Computed values

Compound; Space group; Case; Method; Volume per atom [A^3/atom]
AsTe; Fm-3m; +0.5% biaxial strain in the (111) plane; PBE; 26.2